## amorphous SiO2 film surface with an areal OH density of 4.1/nm², reaction [C4H12NSi]* + Ru(PhEt)(Et-chd) → [C4H12NSi]Ru(PhEt)* + Et-chd (Ru(PhEt)(Et-chd) = (1-ethyl-1,4-cyclohexadiene)(ethylbenzene)ruthenium) at a full inhibitor layer of bis(dimethylamino)dimethylsilane (bound by SiMe2(NMe2)2 + H* → SiC4H12N* + C2H7N; 2.1 per nm²), less one molecule per cell,, in-plane cell area 1.45 nm²
HSE06-D3(BJ)//r²SCAN+rVV10 results
remark: not checked against measurements; a spectator ligand has slipped on or left its metal; from a constrained structure, not a true saddle; one patch of a glass that a learned potential made; the reference layer relaxed to a lower form; the slab has a lower form; the true top may be higher
E_TS − E(separated reactants): 2.52 eV
energy barrier with respect to the adsorbed state: 3.66 eV